Compound	Space group	Theory	Calculated band gap [eV]
Ga4As3F3	Cm	DFT-r2SCAN	1.32